Task: estimate the GGA-PBEsol result for CoPtCu5 (space group R3m) (biaxial ε∥ = +2.4%, (0001) plane) (remark: doubtful).
Answer: energy relative to the unstrained cell 15.46 meV/atom

Q: What does r²SCAN give for Sc2OS2 (space group P4/nmm) (biaxial ε∥ = +2.4%, (001) plane)?
A: The energy relative to the unstrained cell is 12.76 meV/atom and the mean in-plane stress, positive in tension is 4.797 GPa.

Task: estimate the r2SCAN+D3(BJ)-ATM result for C4H6Cl10Ge4 (space group P-1) (under uniaxial strain of +1% in the [010] direction).
Answer: energy relative to the unstrained cell 0.028 meV/atom and uniaxial stress, positive in tension 0.035 GPa

Task: estimate the r²SCAN result for WO3 (space group P4/nmm) (+1.5% shear strain between [001] and [100]).
Answer: energy relative to the unstrained cell 0.645 meV/atom and shear stress 0.933 GPa

Q: What does MACE-MPA-0 (machine-learned potential) give for manganese diboride (space group P6/mmm) (uniaxial ε_[0001] = +2.4%, ε⊥ = 0)?
A: The energy relative to the unstrained cell is 3.120 meV/atom and the uniaxial stress, positive in tension is 5.550 GPa.

Task: estimate the PET-OMat-S (machine-learned potential) result for tantalum monoarsenide (space group I41md) (uniaxial ε_[100] = +2%, ε⊥ = 0).
Answer: energy relative to the unstrained cell 5.956 meV/atom and uniaxial stress, positive in tension 5.278 GPa

Q: What does EAM (force field) give for Pt2Al (space group Pnma) (+2.4% biaxial strain in the (010) plane, other dimensions held) (remark: doubtful: it relaxed to a cell whose proportions differ from the given one's by over 8%)?
A: The energy relative to the unstrained cell is 23.03 meV/atom and the mean in-plane stress, positive in tension is 9.282 GPa.

Q: What does EAM (force field) give for CoPdNi4 (space group C2/m) (under uniaxial strain of +3% in the [100] direction)?
A: The energy relative to the unstrained cell is 3.379 meV/atom and the uniaxial stress, positive in tension is 3.157 GPa.

Q: What does GGA-PBEsol give for Ba2Ge2AsP3 (space group C2) (under uniaxial strain of +0.8% in the [001] direction)?
A: The energy relative to the unstrained cell is 0.384 meV/atom and the uniaxial stress, positive in tension is 0.578 GPa.

Task: estimate the non-SCC DFTB (tight binding) result for moganite (silicon dioxide) (space group C2/c) (+1.6% (010) biaxial strain, out-of-plane dimension fixed).
Answer: energy relative to the unstrained cell 1.310 meV/atom and mean in-plane stress, positive in tension 1.045 GPa

Task: estimate the r²SCAN result for NaAuC2 (space group P4/mmm) (biaxial ε∥ = +1%, (001) plane).
Answer: energy relative to the unstrained cell 0.624 meV/atom and mean in-plane stress, positive in tension 0.543 GPa

Task: estimate the PET-MAD-S 1.6 (machine-learned potential) result for SrCaTi4O10 (space group P1) (-3% (100) biaxial strain, out-of-plane dimension fixed).
Answer: energy relative to the unstrained cell 18.73 meV/atom and mean in-plane stress, positive in tension -8.304 GPa

Task: estimate the rSCAN result for B20 CrGe (space group P213) (-1% biaxial strain in the (001) plane) (remark: doubtful).
Answer: energy relative to the unstrained cell 2.525 meV/atom and mean in-plane stress, positive in tension -3.067 GPa

Q: What does Stillinger-Weber (force field) give for CdZn4Se4Te (space group R3m) (biaxial ε∥ = +2%, (0001) plane)?
A: The energy relative to the unstrained cell is 8.453 meV/atom and the mean in-plane stress, positive in tension is 2.647 GPa.

Task: estimate the PET-OMat-S (machine-learned potential) result for Zr4HfTaMo2C8 (space group C2/m) (biaxial ε∥ = -2%, (001) plane).
Answer: energy relative to the unstrained cell 15.86 meV/atom and mean in-plane stress, positive in tension -10.93 GPa

Task: estimate the PET-OMat-S (machine-learned potential) result for scheelite-type lutetium vanadate (sheared by +2.25% between the [001] and [100] axes).
Answer: energy relative to the unstrained cell 0.986 meV/atom and shear stress 1.207 GPa